Calculated properties

* indium arsenide (space group #216), under [210] uniaxial tensile stress: r2SCAN meta-GGA effective elastic modulus of the slowest sound wave at tensile strain ε = 20% 4.5 GPa